compound, case, method, remark, Arrhenius activation energy of molecular desorption (250 °C) [eV], log10 of the rate constant of molecular desorption in s⁻¹ (150 °C), log10 of the rate constant of molecular desorption in s⁻¹ (250 °C), log10 of the rate constant of molecular desorption in s⁻¹ (350 °C), log10 of the rate constant of molecular desorption in s⁻¹ (450 °C)
"SiOCH model surface of methylated a-SiO₂ (2.8 Si-CH₃/nm², 1.4 OH/nm²)", "1,2,4-triazole adsorbed, 1.45 nm² cell", transition-state theory on ωB97M-V//r2SCAN+rVV10, not checked against measurements; one patch of a glass that a learned potential made; the slab may have a lower form, 0.89, 6.7, 8.7, 10.1, 11.0